- rhombohedral CoMnO3 in R-3, (0001)-oriented surface, top layer Co, then 3 O, from the bulk band edges: hybrid DFT (HSE06) valence band maximum below the vacuum level 5.7 eV
- CaNbF6 in C2/m, (11-1) surface, ending in F over CaNbF4, from the bulk band edges: DFT (r2SCAN) valence band maximum below the vacuum level 4.6 eV
- NiSnTeO6 in P-31c, (0001) surface, ending in 3 O over NiTe, from the bulk band edges: r²SCAN+U valence band maximum below the vacuum level 9.3 eV
- tetragonal Cu2AlBS4 in I-4, (1 0 1)-oriented surface, top layer Cu, then S, from the bulk band edges: DFT (r2SCAN) valence band maximum below the vacuum level 5.4 eV
- baddeleyite-type HfO2, (1 1 -1)-oriented surface, top layer O, then O and O, from the bulk band edges: hybrid DFT (HSE06) valence band maximum below the vacuum level 7.9 eV
- triclinic AgTi4(PO4)6 in P-1, (1 0 0)-oriented surface, top layer AgO (out of AgO2), then O, from the bulk band edges: hybrid DFT (HSE06) valence band maximum below the vacuum level 8.7 eV
- Ca2NI in P63/mmc, (10-10) surface, ending in I (out of Ca2I) over 2 Ca (out of Ca2I) and 2 N, from the bulk band edges: DFT (r2SCAN) valence band maximum below the vacuum level 5.5 eV
- melilite-type Sr2ZnGe2OS6, (1 1 0)-oriented surface, top layer a half-occupied layer of Zn, then 2 S, from the bulk band edges: hybrid DFT (HSE06) valence band maximum below the vacuum level 6.7 eV